Compound & System & Functional & Transverse in-plane strain ε$_{trans}$ [%] \\
\hline
MoTe4Br & sheet, -1% uniaxial strain in its plane, at right angles to a shortest lattice vector & GGA-PBEsol & 0.024 \\
Bi$_3$AsSe$_6$ & isolated sheet, uniaxial Δa/a$_0$ = +4.8%, with a the shortest lattice vector & GGA-PBE & -1.335 \\